Simulation summary

| crystal | system | theory | remark | result |
|---|---|---|---|---|
| low-density amorphous structure of InGaZnO4 at 5.53 grams per cubic centimetre | Ga atom (with a share of the trapped electrons; neighbours O at 1.87, 1.91 and 1.96 Å; nearest metal Zn at 2.61 Å; 1.46 Å from the defect) at an O vacancy (charge 0; the missing O was bonded to 1 In, 1 Ga and 1 Zn; nearest metals Ga at 1.5 Å, Zn at 1.7 Å, In at 2.1 Å, Ga at 2.8 Å and Ga at 3.3 Å) | HSE06 ΔSCF on r²SCAN geometries | not checked against measurements; a learned potential made the glass | core-level Ga 2p binding-energy shift (relative to its element's mean in the defect-free film) -0.06 eV |
| amorphous In-Ga-Zn oxide (In:Ga:Zn = 1:3:2) | Ga atom (with a share of the trapped electrons; neighbours O at 1.87, 1.90 and 1.91 Å; nearest metal Zn at 2.51 Å; 3.59 Å from the defect) at an O vacancy holding one H (charge -1; as H on metal; the missing O was bonded to 2 In, 1 Ga and 1 Zn; nearest metals In at 2.0 Å, In at 2.2 Å, Ga at 2.2 Å, Zn at 2.3 Å and Ga at 3.5 Å) | r²SCAN ΔSCF | not checked against measurements; a learned potential made the glass; metals trap two of the electrons, and in HSE06 such forms are almost never as stable as charge +1; without the cell's charged background, about 0.2 eV higher per unit of positive charge | core-level Ga 2p binding-energy shift (relative to its element's mean in the defect-free film) 0.08 eV |
| amorphous oxide of In and Ga in the atomic ratio 1:2 | Ga atom (with a share of the trapped electrons; neighbours O at 1.88, 1.97, 1.98 and 1.99 Å; nearest metal Ga at 2.72 Å; 1.74 Å from the defect) at an O vacancy (charge 0; the missing O was bonded to 1 In and 2 Ga; nearest metals Ga at 1.6 Å, Ga at 1.7 Å, In at 2.2 Å, In at 3.3 Å and Ga at 3.5 Å) | HSE06 ΔSCF on r²SCAN geometries | not checked against measurements; a learned potential made the glass | core-level Ga 2p binding-energy shift (relative to its element's mean in the defect-free film) -0.25 eV |
| amorphous In-Ga-Zn oxide (In:Ga:Zn = 1:3:6) | Ga atom (neighbours O at 1.82, 1.83 and 1.91 Å; H at 1.60 Å; nearest metal Zn at 2.97 Å; 1.6 Å from the defect) at interstitial H (charge -1; as H on metal; nearest metals Ga at 1.6 Å, Zn at 2.0 Å, Zn at 2.1 Å, Zn at 3.2 Å and Zn at 3.3 Å) | r²SCAN ΔSCF | not checked against measurements; a learned potential made the glass; usually not the lowest form at this charge; without the cell's charged background, about 0.2 eV higher per unit of positive charge | core-level Ga 2p binding-energy shift (relative to its element's mean in the defect-free film) -0.14 eV |
| a-Ga2O3 | Ga atom (neighbours O at 1.85, 1.85, 1.87 and 1.87 Å; nearest metal Ga at 2.89 Å), defect-free, quenched sample 1 | HSE06 ΔSCF on r²SCAN geometries | not checked against measurements; a learned potential made the glass | core-level Ga 2p binding-energy shift (relative to its element's mean in the defect-free film) 0.28 eV |
| amorphous oxide of In and Ga in the atomic ratio 3:1 | Ga atom (neighbours O at 1.81, 1.84, 1.85 and 1.92 Å; nearest metal In at 3.09 Å; 2.06 Å from the defect) at an O vacancy (charge +2; the missing O was bonded to 1 In and 2 Ga; nearest metals Ga at 2.1 Å, In at 2.3 Å, Ga at 2.8 Å, In at 3.4 Å and Ga at 3.4 Å) | HSE06 ΔSCF on r²SCAN geometries | not checked against measurements; a learned potential made the glass; includes a lasting rearrangement of the glass; without the cell's charged background, about 0.2 eV higher per unit of positive charge | core-level Ga 2p binding-energy shift (relative to its element's mean in the defect-free film) 0.46 eV |
| gallium arsenide | Ga_i center, charge +1, atom: Ga with 4 Ga at 2.64 Å and 6 As at 2.88 Å, part of the defect | HSE06 ΔSCF on r²SCAN geometries | such values missed their lab check, which had only other elements; one k-point can split like atoms by about 0.3 eV | core-level Ga 2p binding-energy shift (relative to the perfect crystal) 0.10 eV |
| germanium | Ga_Ge-H_i associate, at the measured lattice, charge 0, atom: Ga with 1 H at 1.72 Å and 3 Ge at 2.40 Å, part of the defect | r²SCAN ΔSCF | such values missed their lab check, which had only other elements; one k-point can split like atoms by about 0.3 eV | core-level Ga 2p binding-energy shift (relative to Ga on Ge's site at charge -1) 0.73 eV; initial-state part of the Ga 2p shift (relative to Ga on Ge's site at charge -1) 0.66 eV; final-state (screening) part of the Ga 2p shift (relative to Ga on Ge's site at charge -1) 0.07 eV |